Calculated properties

formula; symmetry; system; theory; result
U2SbAsSe2; P-4m2; 1 + 1 superlattice; GGA-PBEsol; energy of formation -0.82 eV/atom
α-TiPd; -; -; optB88-vdW; density of states within about 0.4 eV of the Fermi level 1.194 states/eV per atom